Simulation summary

| Compound | Case | Functional | Remark | Barrier height from the separately adsorbed reactants [eV] |
|---|---|---|---|---|
| the reaction Ru(C2H5)Cp(CO)2* + O* → Ru(C2H4)Cp(CO)2* + OH* on Ru(10-15) precovered with 5.9 O per nm² | 1.69 nm² cell | rev-vdW-DF2 | this method missed its lab check on clean surfaces' barriers; the layer rearranges into a higher form than its reference, and a lower one may exist; the search may have missed a lower arrangement of the layer | 1.96 |
| elementary step MoF6* + Zn* → MoF5* + ZnF* on Mo(110) | - | RPBE//rev-vdW-DF2 | an adsorbed state has a lower form, perhaps behind a barrier; only an estimate, as no saddle converged; further bonds break past the saddle | 0.35 |